Simulation summary

With r2SCAN+rVV10, we obtain for Tl2MoO4 in Pna21 an E_f of -1.67 eV per atom. Calculations on LaBiO₂Br₂ in No. 11 with r2SCAN+D4 yield an E_f of -2.31 eV per atom.